Simulation summary

PET-OMAD-S+D3(BJ) (machine-learned potential) gives AlGaInN3 (Cm, #8) an enthalpy of formation of -0.74 eV/atom.